DFT results

gas-phase dipolar dissociation e⁻ + Fe(CO)2(NO)2 → Fe(CO)(NO)2⁻ + CO⁺ + e⁻ by PBE0-D3(BJ)//ωB97X-D3(BJ) (remark: not checked against measurements) → 0 K thermochemical threshold energy 13.60 eV
the gas-phase ion-pair formation e⁻ + Co(allyl)(CO) → Co(CO)⁺ + allyl⁻ + e⁻ by PBE0-D3(BJ)//ωB97X-D3(BJ) (remark: not checked against measurements) → 0 K thermochemical threshold energy 9.07 eV